First-principles data

TiSn2S2Se4 in P3m1, at 3 GPa
functional: rev-vdW-DF2
theoretical band gap: 0.0 eV

Co₂Pd₂Ni₃ in Cm, No. 8, shear strain of +4.5% between the [010] and [100] directions
functional: DFT (r2SCAN)
magnetic moment: 1.0 μB per atom

Ca₂PdPtAu₂Al₄ in Amm2, No. 38
functional: hybrid DFT (HSE06)
formation energy: -0.8 eV per atom

PbSnS₂ in Amm2, No. 38
functional: rev-vdW-DF2
formation energy: -0.6 eV per atom